First-principles data

[r2SCAN meta-GGA] Sc5Sb2 in Cmcm: electronic density of states N(EF) with SO coupling = 0.88 per eV per atom
[r2SCAN meta-GGA] LaEu2PdPt2Pb3 in Amm2: electronic density of states N(EF) with SO coupling = 1.01 per eV per atom
[r2SCAN meta-GGA] Sr2PdPt4Si3 in P-4m2: electronic density of states N(EF) with SO coupling = 0.49 per eV per atom
[r2SCAN+U] PbMnOsO6 in P-31c: electronic density of states N(EF) with SO coupling = 0.22 per eV per atom
[r2SCAN meta-GGA] HfAuSi in C2/m: electronic density of states N(EF) with SO coupling = 0.34 per eV per atom
[r2SCAN meta-GGA] U2ZrS5 in Pnma: electronic density of states N(EF) with SO coupling = 0.14 per eV per atom
[r2SCAN meta-GGA] HfV2H4 in I41/a: electronic density of states N(EF) with SO coupling = 0.44 per eV per atom, cohesion energy calculated with SO coupling = 3.87 eV/atom
[r2SCAN meta-GGA] PdCu4Au in F-43m: electronic density of states N(EF) with SO coupling = 0.49 per eV per atom
[r2SCAN meta-GGA] Ba3MgTe2O9 in P-3m1: electronic density of states N(EF) with SO coupling = 0.009 per eV per atom
[r2SCAN meta-GGA] Sc2NiIn2Sn4 in Cmmm: electronic density of states N(EF) with SO coupling = 0.43 per eV per atom
[r2SCAN meta-GGA] CrRh4Ir in Cmmm: electronic density of states N(EF) with SO coupling = 0.89 per eV per atom, cohesion energy calculated with SO coupling = 5.28 eV/atom
[r2SCAN meta-GGA] HfZr8Co2 in P-1: electronic density of states N(EF) with SO coupling = 0.93 per eV per atom, cohesion energy calculated with SO coupling = 5.48 eV/atom
[r2SCAN meta-GGA] MgHfZr4 in P21/m: electronic density of states N(EF) with SO coupling = 1.12 per eV per atom, cohesion energy calculated with SO coupling = 4.92 eV/atom
[r2SCAN meta-GGA] Ni2PtCu in Cmmm: electronic density of states N(EF) with SO coupling = 0.88 per eV per atom, cohesion energy calculated with SO coupling = 4.60 eV/atom
[r2SCAN meta-GGA] CrSbS2 in R-3m: electronic density of states N(EF) with SO coupling = 0.15 per eV per atom
[r2SCAN+rVV10] Y8GeSi3Te4 in R-3m: electronic density of states N(EF) with SO coupling = 0.12 per eV per atom
[r2SCAN meta-GGA] Ta4Nb2Ga3C3 in C2/c: electronic density of states N(EF) with SO coupling = 0.41 per eV per atom
[r2SCAN meta-GGA] YbNi2As2 in I4/mmm: electronic density of states N(EF) with SO coupling = 0.81 per eV per atom
[r2SCAN meta-GGA] TaIr2Ge2 in Pnnm: electronic density of states N(EF) with SO coupling = 0.41 per eV per atom
[r2SCAN meta-GGA] Mg4IrPd3 in P4/mmm: electronic density of states N(EF) with SO coupling = 0.24 per eV per atom
[r2SCAN meta-GGA] Pt6InSb in P4/mmm: electronic density of states N(EF) with SO coupling = 0.41 per eV per atom
[r2SCAN+rVV10] La4BiSb3 in I4/mmm: electronic density of states N(EF) with SO coupling = 0.10 per eV per atom
[r2SCAN+rVV10] Ba8Bi3Sb2 in Cmmm: electronic density of states N(EF) with SO coupling = 0.23 per eV per atom
[r2SCAN meta-GGA] Ni3Rh2Pt6 in P-1: electronic density of states N(EF) with SO coupling = 1.00 per eV per atom, cohesion energy calculated with SO coupling = 5.06 eV/atom
[r2SCAN meta-GGA] Mg4Au5Sb in P4/mmm: electronic density of states N(EF) with SO coupling = 0.27 per eV per atom
[r2SCAN meta-GGA] MgZr6Te2 in P-62m: electronic density of states N(EF) with SO coupling = 0.41 per eV per atom
[r2SCAN meta-GGA] YIr2Ga2 in I4/mmm: electronic density of states N(EF) with SO coupling = 0.39 per eV per atom
[r2SCAN meta-GGA] TaW3Mo8 in Immm: electronic density of states N(EF) with SO coupling = 0.47 per eV per atom
[r2SCAN meta-GGA] NbSn2 in P6222: electronic density of states N(EF) with SO coupling = 0.67 per eV per atom
[r2SCAN+rVV10] Ag2AuSnTe4 in I-42m: electronic density of states N(EF) with SO coupling = 0.46 per eV per atom
[r2SCAN meta-GGA] YHfCu2Sn2 in P-3m1: electronic density of states N(EF) with SO coupling = 0.32 per eV per atom
[r2SCAN+rVV10] Cs2RbPa3S8 in P1: electronic density of states N(EF) with SO coupling = 0.36 per eV per atom